First-principles data

Within r2SCAN meta-GGA, Ag2PbSnO4 in P-6m2 (at 12 GPa) is found to have a volume per atom of 15.1 Å³ per atom.
In3GaPAs3 in P3m1 (-1.5% biaxial strain in the (0001) plane) was studied in r2SCAN meta-GGA, where its volume per atom equals 25.8 Å³ per atom.